Computed values

crystal; system; theory; remark; Hf 4f7/2 binding energy shift relative to the substrate peak [eV]
bare monoclinic HfO2(001); "surface Hf atom (bonded to 6 O, and to O of the adsorbate; 1.1 Å below the adsorbate-free surface's top heavy atom) beside intact adsorbed MeOH, coverage 0.95 per nm²"; HSE06 ΔSCF on r²SCAN+rVV10 geometries; "its lab check passed, but had no case like this; the surface is metastable, as it has a lower form; at best metastable, as a reacted form is lower; less sure for a transition metal in a compound"; 0.13